We ran LDA on an uncharged 180° domain wall in an NbOI2-type monolayer of NbOClBr (Cl above, Br below) (started between two pairs of chains, two walls per 4 cells) (remark: not checked against measurements; the wall may be at a saddle, and functionals differ widely) and found that its domain wall formation energy (< 0 when stripe domains are lower in energy) is 0.02 meV/Å, its DW thickness via the steepest gradient between neighbouring rows is 4.1 Å and its maximum polar displacement within a domain as a fraction of the single-domain value is 1.
When an electrically neutral 180° domain boundary in a monolayer of GeS in the SnS structure type (at +2% strain along the armchair axis with the other axis held, started on a row with an upper metal, two walls per 6 cells) is calculated with GGA-PBEsol (remark: not checked against measurements; the wall may be at a saddle, and functionals differ widely), the domain wall formation energy (< 0 when stripe domains are lower in energy) is 77.71 meV/Å and the maximum polar displacement within a domain as a fraction of the single-domain value is 0.96.